Relaxed structures from a DFT study of interstitial Ti at the Frank partial of vacancy type in Si (Fd-3m)

They can include metastable forms and reference structures, such as a clean host or a free molecule. Learned potentials proposed many of the starting structures, and made any amorphous part.

The defect in the dipole's cell (Si616Ti, charge +2), relaxed in r2SCAN:
617
Lattice="21.269 -20.057 -2.2998 19.0102 20.057 1.6686 0 0 15.3992" pbc="T T T"
Si 34.029 -6.051 -0.574
Si 34.045 -3.653 -0.598
Si 29.593 -3.28 -0.624
Si 36.278 -2.789 -0.609
Si 31.857 -7.069 -0.55
Si 22.99 -13.395 -0.356
Si 23.014 -11.044 -0.363
Si 29.711 -10.617 -0.446
Si 25.244 -10.186 -0.392
Si 25.264 -7.83 -0.396
Si 20.727 -7.304 -0.358
Si 27.457 -6.857 -0.426
Si 20.715 -4.997 -0.354
Si 27.487 -4.482 -0.422
Si 22.917 -4.223 -0.373
Si 18.603 -1.134 -0.369
Si 18.434 -17.277 -0.329
Si 20.707 -16.527 -0.339
Si 20.733 -14.177 -0.335
Si 16.182 -13.318 -0.296
Si 16.191 -10.955 -0.29
Si 18.474 -10.343 -0.326
Si 18.487 -8.024 -0.335
Si 14.016 -6.876 -0.291
Si 14.033 -4.542 -0.328
Si 16.339 -4.167 -0.343
Si 22.764 -1.941 -0.296
Si 24.881 -1.119 -0.253
Si 11.757 -9.704 -0.19
Si 11.725 -7.317 -0.159
Si 24.766 1.153 -0.156
Si 7.353 -6.048 -0.08
Si 27.012 1.519 -0.081
Si 7.388 -3.632 -0.039
Si 9.658 -2.884 -0.044
Si 2.814 -0.383 0.049
Si 7.309 0.435 0.134
Si 9.545 -0.35 0.245
Si 30.719 0.482 1.085
Si 32.939 -0.413 1.244
Si 30.764 -3.962 1.344
Si 32.908 -2.859 1.325
Si 13.183 -1.366 1.275
Si 39.699 -0.381 1.313
Si 37.452 0.396 1.294
Si 30.701 -6.388 1.385
Ti 28.787 -1.882 1.429
Si 15.462 -1.137 1.431
Si 30.591 2.997 1.369
Si 32.889 3.67 1.374
Si 32.912 6.092 1.415
Si 26.363 -13.275 1.541
Si 26.383 -10.903 1.529
Si 28.57 -9.922 1.487
Si 28.59 -7.541 1.489
Si 24.113 -7.162 1.539
Si 24.092 -4.829 1.545
Si 26.3 -3.902 1.537
Si 15.431 1.128 1.53
Si 28.547 7.374 1.492
Si 28.517 9.76 1.523
Si 21.855 -17.291 1.583
Si 24.115 -16.497 1.574
Si 17.314 -14.119 1.621
Si 24.132 -14.137 1.566
Si 19.592 -13.424 1.595
Si 19.614 -11.085 1.595
Si 21.869 -10.324 1.568
Si 15.108 -10.087 1.644
Si 21.881 -7.99 1.564
Si 15.104 -7.743 1.629
Si 17.394 -7.239 1.594
Si 17.415 -4.941 1.582
Si 19.635 -4.225 1.576
Si 12.964 -3.652 1.596
Si 19.619 -1.92 1.564
Si 21.765 -1.145 1.623
Si 17.539 1.951 1.603
Si 26.256 6.937 1.618
Si 24.074 10.989 1.619
Si 24.089 13.349 1.628
Si 12.833 -10.629 1.718
Si 26.104 -1.559 1.682
Si 21.702 1.155 1.682
Si 17.354 4.229 1.679
Si 23.94 4.201 1.658
Si 12.77 4.417 1.741
Si 26.238 4.606 1.652
Si 19.552 5.009 1.668
Si 19.542 7.316 1.677
Si 14.986 7.805 1.717
Si 21.779 8.045 1.655
Si 15.019 10.165 1.72
Si 21.794 10.364 1.652
Si 17.245 11.042 1.69
Si 17.275 13.394 1.689
Si 19.53 14.187 1.667
Si 19.559 16.536 1.675
Si 21.832 17.292 1.666
Si 8.409 -6.988 1.829
Si 10.654 -6.362 1.791
Si 10.659 -3.945 1.839
Si 23.847 1.928 1.779
Si 12.798 6.795 1.757
Si 10.559 10.581 1.773
Si 3.971 -3.55 1.915
Si 6.243 -2.802 1.904
Si 27.673 0.352 1.866
Si 3.99 2.795 1.949
Si 10.69 3.14 1.936
Si 6.227 3.652 1.938
Si 6.235 6.043 1.913
Si 8.415 7.039 1.879
Si 6.191 -0.39 2.034
Si 3.953 0.404 1.985
Si 10.565 0.676 2.227
Si 29.731 -0.354 3.066
Si 12.607 -0.119 3.143
Si 36.278 -2.789 3.237
Si 36.321 -0.395 3.209
Si 34.091 0.418 3.168
Si 31.86 -7.069 3.315
Si 34.032 -6.053 3.271
Si 34.044 -3.655 3.25
Si 29.518 -3.387 3.302
Si 34.025 2.833 3.287
Si 36.298 3.574 3.271
Si 29.71 -10.614 3.413
Si 27.422 -6.915 3.426
Si 27.45 -4.572 3.443
Si 16.459 -1.899 3.376
Si 14.223 1.583 3.449
Si 29.623 4.02 3.36
Si 29.622 6.434 3.398
Si 31.87 7.04 3.358
Si 18.432 -17.278 3.522
Si 20.705 -16.53 3.511
Si 20.73 -14.182 3.516
Si 22.984 -13.403 3.494
Si 23.005 -11.057 3.49
Si 18.48 -10.337 3.526
Si 25.231 -10.208 3.461
Si 18.493 -8.018 3.516
Si 25.241 -7.863 3.463
Si 20.734 -7.298 3.496
Si 20.728 -4.99 3.496
Si 14.033 -4.543 3.522
Si 16.34 -4.167 3.507
Si 22.933 -4.219 3.491
Si 22.801 -1.934 3.533
Si 18.603 -1.135 3.478
Si 18.545 1.164 3.531
Si 25.167 7.792 3.548
Si 25.166 10.134 3.537
Si 27.44 10.683 3.466
Si 16.19 -13.309 3.556
Si 16.198 -10.948 3.562
Si 14.016 -6.876 3.56
Si 24.923 -1.112 3.634
Si 20.686 1.941 3.593
Si 27.32 3.721 3.579
Si 13.971 3.867 3.641
Si 20.648 4.247 3.589
Si 16.158 4.82 3.614
Si 22.863 4.971 3.584
Si 16.154 7.147 3.633
Si 22.882 7.27 3.577
Si 18.379 7.997 3.607
Si 18.398 10.329 3.61
Si 20.65 11.101 3.583
Si 13.905 13.259 3.644
Si 20.677 13.44 3.587
Si 16.131 14.135 3.618
Si 22.953 14.145 3.562
Si 16.153 16.497 3.613
Si 18.41 17.299 3.603
Si 11.757 -9.703 3.662
Si 11.726 -7.317 3.691
Si 24.904 1.154 3.692
Si 11.661 7.486 3.695
Si 11.699 9.876 3.693
Si 13.876 10.882 3.651
Si 7.353 -6.048 3.77
Si 7.388 -3.632 3.811
Si 9.658 -2.884 3.806
Si 9.556 6.315 3.805
Si 2.814 -0.382 3.899
Si 0.567 0.39 3.878
Si 27.211 1.412 3.895
Si 7.362 2.87 3.868
Si 9.545 3.885 3.854
Si 7.308 0.436 3.985
Si 9.545 -0.35 4.095
Si 13.183 -1.367 5.124
Si 32.994 -0.421 5.069
Si 37.454 0.395 5.146
Si 30.798 0.466 5.055
Si 30.715 -6.35 5.242
Si 30.744 -3.92 5.221
Si 32.908 -2.862 5.168
Si 39.7 -0.381 5.165
Si 32.906 3.687 5.233
Si 28.571 -9.904 5.345
Si 28.604 -7.517 5.344
Si 15.462 -1.137 5.28
Si 30.635 2.98 5.258
Si 32.926 6.101 5.268
Si 28.55 7.375 5.348
Si 21.855 -17.29 5.434
Si 24.115 -16.495 5.425
Si 24.134 -14.134 5.417
Si 19.592 -13.424 5.446
Si 26.364 -13.27 5.394
Si 19.615 -11.086 5.447
Si 26.388 -10.897 5.383
Si 21.869 -10.324 5.42
Si 21.884 -7.992 5.419
Si 17.395 -7.238 5.444
Si 24.11 -7.156 5.398
Si 17.418 -4.941 5.431
Si 24.117 -4.828 5.408
Si 19.639 -4.225 5.425
Si 26.309 -3.892 5.391
Si 12.964 -3.652 5.446
Si 19.633 -1.92 5.402
Si 15.431 1.128 5.378
Si 17.538 1.951 5.45
Si 28.518 9.76 5.375
Si 17.315 -14.12 5.473
Si 15.108 -10.087 5.494
Si 15.104 -7.743 5.479
Si 21.783 -1.149 5.458
Si 21.733 1.151 5.504
Si 17.355 4.229 5.528
Si 23.945 4.197 5.504
Si 26.244 4.593 5.504
Si 19.553 5.009 5.517
Si 26.262 6.926 5.463
Si 19.542 7.316 5.526
Si 21.779 8.045 5.505
Si 21.794 10.363 5.502
Si 17.245 11.042 5.54
Si 24.074 10.99 5.469
Si 17.275 13.394 5.539
Si 24.089 13.35 5.479
Si 19.53 14.187 5.517
Si 19.558 16.537 5.525
Si 21.831 17.292 5.516
Si 12.834 -10.633 5.568
Si 10.654 -6.362 5.641
Si 26.108 -1.595 5.56
Si 23.884 1.922 5.601
Si 12.77 4.417 5.59
Si 12.798 6.795 5.607
Si 14.986 7.805 5.566
Si 15.018 10.165 5.57
Si 10.559 10.582 5.626
Si 8.409 -6.988 5.679
Si 10.659 -3.945 5.689
Si 8.415 7.04 5.734
Si 3.971 -3.548 5.765
Si 6.242 -2.801 5.753
Si 3.953 0.404 5.837
Si 3.99 2.796 5.8
Si 10.69 3.14 5.786
Si 6.226 3.652 5.79
Si 6.235 6.045 5.765
Si 6.192 -0.39 5.885
Si 27.712 0.117 5.876
Si 10.564 0.676 6.076
Si 29.728 -0.669 6.837
Si 12.607 -0.12 6.992
Si 34.089 0.413 7.027
Si 34.03 -6.052 7.12
Si 34.041 -3.655 7.099
Si 29.583 -3.147 7.115
Si 36.275 -2.79 7.087
Si 36.32 -0.396 7.06
Si 34.032 2.83 7.141
Si 36.302 3.573 7.124
Si 31.86 -7.072 7.162
Si 16.468 -1.899 7.22
Si 29.618 4.007 7.215
Si 29.621 6.421 7.249
Si 31.868 7.037 7.209
Si 22.992 -13.39 7.345
Si 23.02 -11.039 7.34
Si 29.711 -10.614 7.263
Si 25.249 -10.172 7.312
Si 25.281 -7.814 7.313
Si 20.728 -7.302 7.347
Si 27.471 -6.813 7.278
Si 20.724 -4.996 7.348
Si 27.509 -4.434 7.293
Si 22.924 -4.222 7.339
Si 18.614 -1.136 7.319
Si 14.222 1.583 7.297
Si 27.44 10.683 7.317
Si 18.436 -17.276 7.374
Si 20.709 -16.525 7.362
Si 20.736 -14.176 7.367
Si 16.182 -13.318 7.406
Si 16.193 -10.956 7.411
Si 18.475 -10.342 7.376
Si 18.489 -8.023 7.367
Si 14.016 -6.875 7.409
Si 14.035 -4.542 7.372
Si 16.342 -4.167 7.355
Si 22.764 -1.942 7.397
Si 18.56 1.164 7.367
Si 20.705 1.937 7.422
Si 27.316 3.691 7.421
Si 20.649 4.243 7.434
Si 22.863 4.966 7.43
Si 22.884 7.265 7.423
Si 25.169 7.787 7.392
Si 25.167 10.13 7.383
Si 20.649 11.102 7.432
Si 20.676 13.44 7.437
Si 22.952 14.147 7.411
Si 11.756 -9.705 7.51
Si 11.726 -7.318 7.54
Si 24.872 -1.119 7.466
Si 13.971 3.868 7.49
Si 16.158 4.82 7.463
Si 16.154 7.147 7.482
Si 11.662 7.485 7.546
Si 18.378 7.997 7.456
Si 11.7 9.874 7.545
Si 18.397 10.329 7.459
Si 13.876 10.883 7.501
Si 13.904 13.261 7.494
Si 16.13 14.135 7.467
Si 16.15 16.498 7.462
Si 18.408 17.299 7.453
Si 7.353 -6.046 7.619
Si 24.845 1.148 7.56
Si 7.387 -3.631 7.661
Si 9.658 -2.883 7.655
Si 0.567 0.391 7.729
Si 27.119 1.397 7.725
Si 7.362 2.87 7.718
Si 9.545 3.884 7.705
Si 9.557 6.313 7.657
Si 2.814 -0.382 7.75
Si 7.309 0.436 7.836
Si 9.546 -0.349 7.946
Si 30.733 0.377 8.818
Si 32.962 -0.425 8.917
Si 30.738 -3.898 9.037
Si 32.909 -2.864 9.022
Si 13.19 -1.367 8.972
Si 39.697 -0.381 9.016
Si 37.452 0.397 8.998
Si 30.715 -6.331 9.082
Si 15.47 -1.137 9.126
Si 30.617 2.922 9.087
Si 32.885 3.666 9.079
Si 32.917 6.085 9.116
Si 26.365 -13.265 9.242
Si 26.392 -10.89 9.23
Si 28.572 -9.893 9.191
Si 28.612 -7.504 9.187
Si 24.116 -7.145 9.241
Si 26.305 -3.862 9.234
Si 15.437 1.128 9.22
Si 28.547 7.369 9.195
Si 28.517 9.755 9.224
Si 21.857 -17.289 9.284
Si 24.116 -16.494 9.275
Si 17.314 -14.122 9.322
Si 24.136 -14.132 9.267
Si 19.591 -13.424 9.295
Si 19.616 -11.085 9.295
Si 21.871 -10.32 9.268
Si 15.104 -10.091 9.343
Si 21.889 -7.988 9.266
Si 15.101 -7.746 9.329
Si 17.391 -7.241 9.294
Si 17.415 -4.944 9.282
Si 24.119 -4.817 9.254
Si 19.634 -4.228 9.275
Si 12.965 -3.651 9.295
Si 19.613 -1.922 9.26
Si 21.756 -1.15 9.317
Si 17.546 1.949 9.288
Si 26.239 4.588 9.336
Si 26.258 6.921 9.308
Si 21.794 10.362 9.35
Si 24.072 10.992 9.314
Si 24.088 13.351 9.326
Si 12.831 -10.637 9.417
Si 26.077 -1.572 9.398
Si 21.693 1.15 9.365
Si 17.355 4.227 9.375
Si 23.939 4.191 9.354
Si 12.771 4.417 9.441
Si 19.552 5.007 9.363
Si 19.542 7.314 9.373
Si 14.987 7.805 9.416
Si 21.779 8.043 9.351
Si 15.018 10.165 9.42
Si 17.245 11.042 9.389
Si 17.274 13.394 9.389
Si 19.529 14.187 9.367
Si 19.558 16.537 9.375
Si 21.831 17.292 9.366
Si 8.409 -6.986 9.527
Si 10.654 -6.362 9.489
Si 10.66 -3.944 9.538
Si 23.832 1.919 9.456
Si 12.798 6.795 9.458
Si 10.56 10.582 9.478
Si 3.971 -3.55 9.615
Si 6.242 -2.801 9.603
Si 10.691 3.14 9.636
Si 6.226 3.652 9.64
Si 6.236 6.044 9.616
Si 8.415 7.041 9.584
Si 6.191 -0.39 9.735
Si 27.683 0.14 9.709
Si 3.952 0.404 9.688
Si 3.99 2.796 9.65
Si 10.569 0.675 9.927
Si 29.696 -0.67 10.675
Si 12.615 -0.118 10.84
Si 34.049 -3.656 10.944
Si 29.573 -3.137 10.938
Si 36.28 -2.788 10.938
Si 36.309 -0.394 10.91
Si 34.073 0.411 10.867
Si 31.86 -7.06 11.002
Si 34.034 -6.051 10.971
Si 34.026 2.825 10.986
Si 36.297 3.571 10.973
Si 29.614 3.986 11.047
Si 29.711 -10.608 11.108
Si 27.47 -6.807 11.118
Si 27.507 -4.429 11.131
Si 16.46 -1.9 11.076
Si 14.233 1.583 11.145
Si 29.62 6.409 11.093
Si 31.863 7.031 11.056
Si 18.432 -17.277 11.222
Si 20.707 -16.526 11.211
Si 20.735 -14.176 11.215
Si 22.991 -13.39 11.194
Si 23.02 -11.038 11.188
Si 18.474 -10.343 11.224
Si 25.249 -10.17 11.158
Si 18.488 -8.024 11.215
Si 25.281 -7.811 11.156
Si 20.728 -7.302 11.193
Si 20.724 -4.996 11.198
Si 14.032 -4.543 11.221
Si 16.338 -4.168 11.205
Si 22.925 -4.22 11.186
Si 22.754 -1.94 11.249
Si 18.604 -1.136 11.178
Si 18.534 1.163 11.223
Si 25.162 7.796 11.231
Si 25.164 10.136 11.228
Si 27.438 10.685 11.162
Si 16.179 -13.32 11.254
Si 16.191 -10.957 11.26
Si 14.014 -6.877 11.258
Si 24.859 -1.112 11.311
Si 20.671 1.939 11.275
Si 27.307 3.708 11.261
Si 13.974 3.866 11.339
Si 20.642 4.245 11.284
Si 16.161 4.819 11.312
Si 22.857 4.968 11.276
Si 16.156 7.146 11.332
Si 22.879 7.267 11.273
Si 18.381 7.995 11.305
Si 18.398 10.328 11.309
Si 20.65 11.1 11.281
Si 13.904 13.26 11.342
Si 20.676 13.439 11.287
Si 16.13 14.135 11.318
Si 22.952 14.145 11.261
Si 16.151 16.498 11.311
Si 18.408 17.299 11.303
Si 11.755 -9.705 11.358
Si 11.724 -7.318 11.389
Si 24.813 1.154 11.403
Si 11.662 7.485 11.397
Si 11.701 9.875 11.396
Si 13.877 10.883 11.351
Si 7.353 -6.048 11.469
Si 7.388 -3.632 11.51
Si 9.658 -2.884 11.505
Si 27.082 1.423 11.545
Si 9.557 6.314 11.507
Si 2.811 -0.383 11.601
Si 0.563 0.391 11.581
Si 7.363 2.87 11.568
Si 9.546 3.884 11.555
Si 7.31 0.436 11.684
Si 9.547 -0.351 11.794
Si 30.723 0.35 12.664
Si 30.763 -3.893 12.837
Si 13.185 -1.365 12.824
Si 32.961 -0.424 12.771
Si 37.44 0.396 12.849
Si 30.714 -6.333 12.931
Si 32.929 -2.858 12.87
Si 39.69 -0.381 12.867
Si 30.607 2.915 12.931
Si 32.879 3.66 12.926
Si 28.571 -9.895 13.038
Si 28.607 -7.504 13.028
Si 15.464 -1.137 12.981
Si 32.913 6.081 12.964
Si 28.543 7.375 13.033
Si 21.856 -17.289 13.133
Si 24.116 -16.494 13.124
Si 24.135 -14.132 13.115
Si 19.591 -13.424 13.144
Si 26.365 -13.267 13.09
Si 19.615 -11.085 13.144
Si 26.39 -10.892 13.076
Si 21.87 -10.321 13.116
Si 21.887 -7.988 13.113
Si 17.39 -7.242 13.142
Si 24.115 -7.145 13.085
Si 17.411 -4.944 13.131
Si 24.121 -4.816 13.101
Si 19.63 -4.228 13.122
Si 26.312 -3.858 13.075
Si 12.964 -3.651 13.145
Si 19.614 -1.923 13.116
Si 15.435 1.128 13.08
Si 26.249 6.947 13.149
Si 28.515 9.76 13.069
Si 17.312 -14.122 13.17
Si 15.105 -10.09 13.192
Si 15.1 -7.746 13.178
Si 26.088 -1.561 13.23
Si 21.758 -1.148 13.172
Si 21.668 1.152 13.212
Si 17.543 1.95 13.152
Si 17.354 4.228 13.228
Si 23.93 4.199 13.204
Si 26.222 4.622 13.164
Si 19.552 5.008 13.216
Si 19.542 7.315 13.226
Si 21.779 8.044 13.203
Si 21.794 10.362 13.201
Si 17.246 11.041 13.239
Si 24.073 10.988 13.166
Si 24.088 13.349 13.177
Si 17.274 13.394 13.239
Si 19.529 14.187 13.217
Si 19.557 16.537 13.225
Si 21.83 17.292 13.216
Si 12.83 -10.634 13.265
Si 10.654 -6.362 13.34
Si 23.799 1.926 13.294
Si 12.772 4.415 13.29
Si 12.8 6.792 13.307
Si 14.987 7.805 13.266
Si 15.019 10.165 13.27
Si 10.559 10.59 13.326
Si 8.409 -6.988 13.377
Si 10.659 -3.945 13.388
Si 8.415 7.045 13.432
Si 3.971 -3.55 13.465
Si 6.243 -2.802 13.453
Si 27.647 0.201 13.528
Si 3.954 0.405 13.535
Si 3.991 2.797 13.499
Si 10.692 3.138 13.485
Si 6.227 3.654 13.489
Si 6.236 6.046 13.463
Si 6.192 -0.391 13.583
Si 10.566 0.675 13.776
Si 29.636 -0.602 14.546
Si 12.608 -0.119 14.692
Si 34.059 0.409 14.728
Si 36.3 -0.396 14.768
Si 34.022 2.825 14.833
Si 36.296 3.571 14.822
Si 16.459 -1.899 14.927
Si 29.601 4.016 14.871
Si 29.613 6.432 14.934
Si 31.863 7.034 14.902
Si 14.224 1.583 14.998
Si 27.439 10.683 15.014
Si 18.546 1.165 15.084
Si 20.688 1.941 15.144
Si 27.288 3.789 15.095
Si 20.645 4.246 15.139
Si 22.859 4.97 15.131
Si 22.881 7.269 15.126
Si 25.166 7.79 15.092
Si 25.165 10.132 15.084
Si 20.65 11.101 15.132
Si 20.677 13.439 15.136
Si 22.953 14.145 15.111
Si 13.972 3.867 15.19
Si 16.159 4.82 15.164
Si 16.155 7.147 15.183
Si 11.663 7.484 15.244
Si 18.38 7.996 15.156
Si 11.701 9.874 15.24
Si 18.398 10.329 15.159
Si 13.877 10.884 15.202
Si 13.903 13.262 15.195
Si 16.129 14.135 15.169
Si 16.151 16.499 15.162
Si 18.408 17.299 15.154
Si 0.567 0.391 15.427
Si 7.363 2.869 15.416
Si 9.546 3.883 15.403
Si 9.558 6.312 15.353
